Formula & Space group & Case & Theory & Mean distance to the nearest neighbour [Å] & Distance between the film's outermost nuclei [Å] & Shortest distance between two atoms [Å] \\
\hline
CsRb2MgBr5 & Immm & (100) surface, 5.2 Å film & DFT-HSE06 & 2.896 & 4.334 & 2.587 \\
LaSbO4 & C2/c & (001) surface, 6.1 Å film & DFT-HSE06 & 2.023 & 5.577 & 1.893 \\